Simulation summary

Crystal, System, Method, Remark, Lower limit of log10 of the uptake rate on TiN(100) over that on SiO2 (150 °C), Lower limit of log10 of the uptake rate on TiN(100) over that on SiO2 (250 °C), Lower limit of log10 of the uptake rate on TiN(100) over that on SiO2 (350 °C), Upper limit of log10 of the uptake rate on TiN(100) over that on SiO2 (150 °C), Upper limit of log10 of the uptake rate on TiN(100) over that on SiO2 (250 °C), Upper limit of log10 of the uptake rate on TiN(100) over that on SiO2 (350 °C)
bare TiN(100) versus amorphous SiO2 with 4.1 OH per nm², "initial uptake of RuO4 after the inhibitor benzotriazole (100 Pa; a layer with a one-molecule gap in each cell wherever it stays), precursor at 10 Pa", transition-state theory on r2SCAN+rVV10 (no better than guessing on published processes), "this method missed its lab check on sticking probabilities; first steps on ideal surfaces, not a film's selectivity; one patch of a glass that a learned potential made; the limits are for a further step that takes 1 s or no time; the slab has a lower form; this approach missed its lab check on selectivity; uptake on SiO2 is rough; uptake on TiN(100) is rough", 4.4, 0.9, 0.7, 16.5, 2.5, 4.2